Calculated properties

α-quartz SiO2 (space group P3221), (01-11) surface, ending in O over Si by r2SCAN -> specific surface energy 1.14 J m-2 [experiment: SiO2 (quartz, P3121): mean surface energy 0.78 J/m² (powder)]
(010)-oriented Hg2MgS3 surface (space group Imm2), top layer HgS, then MgS by r²SCAN+rVV10 -> specific surface energy 0.39 J m-2